Simulation summary

crystal	space group	case	method	remark	substitution energy E_sub [eV]
Ba2Pt5Ga4	Fmmm, #69	cadmium-for-gallium substitution, substituted fraction x = 1/12	r2SCAN+SOC	doubtful: it includes the strain energy of another functional's geometry	0.79